According to r²SCAN, the Cu$_{Hf}$ defect in monoclinic hafnia (spin magnetic moments of 1 and 0 μB in charge states -2 and -3, respectively) (remark: the host also self-traps holes; such energies were too low in their lab check) has a vertical luminescence energy for valence-band hole capture, initial defect charge -3 of 2.45 eV and a vertical photoionisation energy for hole release from charge state -2 of 4.44 eV.